LiSrP in No. 194, (112̄0)-oriented surface, d_slab = 4.3 Å by HSE06 -> surface energy 0.73 J/m2
Au₃Ag₂Sn₃ in No. 193, (112̄0)-oriented surface, d_slab = 8.2 Å by HISS -> calculated band gap 0.00 eV
Bi₃As₅Te₆ in No. 6 by LDA -> formation energy -0.04 eV/atom
V7Ni in Im-3m by r2SCAN -> density of states within about 0.4 eV of the Fermi level 1.311 states/eV per atom
Y₂Cu₃AlGa in No. 8 by HSE06 -> formation energy -0.42 eV/atom
HfZrPtS₆ in No. 156, As replacing S (site 5 of 6), 1 in every 24 substituted by HISS -> calculated widest gap near the Fermi level 0.735 eV, calculated gap between filled and empty levels 0.735 eV, net spin moment of the cell 1 μB, largest spin moment on one atom 0.236 μB
VWCr₂ in No. 123, Hf replacing W, 1 in every 8 substituted by LDA (remark: doubtful: it includes the strain energy of another functional's geometry) -> substitution energy 0.70 eV
sinoite (Si₂N₂O), Nb replacing Si, 1 in every 16 substituted by LDA -> calculated widest gap near the Fermi level 2.955 eV, calculated gap between filled and empty levels 0.263 eV
Sn2Si5Ge7 in P1, neutral Si-on-Sn antisite (site 1 of 2), 28-atom cell, from the pure elements by PET-OMat-S (machine-learned potential) -> formation energy -0.10 eV
RbSb in No. 14, (010)-oriented surface, d_slab = 10.7 Å by SevenNet-0 (machine-learned potential) -> surface energy 0.19 J/m2
SrMg₈Zn₄ in No. 12, neutral Zn-on-Mg antisite defect (12-fold site), 26-site supercell by r2SCAN (remark: doubtful) -> density of states within about 0.4 eV of the Fermi level 0.354 states/eV per atom
double perovskite Ba₂InTaO₆, Ca replacing Ba, doped with 12.5% calcium by HSE06 -> lattice constant a 8.268 Å, mean distance from the doped site to its 12 nearest neighbours 2.902 Å, change in volume per atom -0.798 %
Co2AlSi in Fm-3m, (110) surface, 3.9 Å film by PBEsol -> work function 4.96 eV
K₂PtSb₂ in No. 63, (010)-oriented surface, d_slab = 14.5 Å by r2SCAN -> ionization energy 2.51 eV
Ga₄BiSb₃S₈ in No. 166 by MS1 (remark: doubtful: it includes the strain energy of another functional's geometry) -> energy of mixing from GaBiS2 and GaSbS2 in the R-3m structure 1.660 meV/atom
Mg2VO4 in Fd-3m, Pt substituting for V, 1 in 4 by PBEsol -> lattice constant a 8.418 Å, mean distance from the doped site to its 4 nearest neighbours 2.080 Å, change in volume per atom 3.298 %
NbAu₄ in No. 139, (101)-oriented surface, d_slab = 11.4 Å by PBEsol -> density of states within about 0.2 eV of the Fermi level 0.603 states/eV per atom
CsYCdBr₆ in No. 149, (112̄0)-oriented surface, d_slab = 3.6 Å by r2SCAN -> ionization energy 6.69 eV
In₂TeS₄ in No. 87, (100)-oriented surface, d_slab = 10.9 Å by HLE17 -> electron affinity 5.71 eV
FeNiB in Ima2 by r2SCAN+rVV10 (remark: doubtful: it includes the strain energy of another functional's geometry) -> formation energy -0.22 eV/atom
ReI₃ in No. 11, Mn replacing Re (7-fold site), 1 in every 6 substituted by HSE06 (remark: doubtful: the step to a band edge, which was taken from another method's bands, may not hold here) -> calculated widest gap near the Fermi level 0.390 eV, calculated gap between filled and empty levels 0.390 eV
RhZn2Al6 in P31m by r2SCAN+D3(BJ) -> density of states within about 0.4 eV of the Fermi level 0.327 states/eV per atom
La2Fe2In in P4/mbm, Ag substituting for In, 1 in 6 by PET-OMat-S (machine-learned potential) -> substitution energy 0.63 eV
In4AlAs5 in Cm, neutral Li interstitial, 30-atom cell by r2SCAN -> largest shift of a host atom 0.091 Å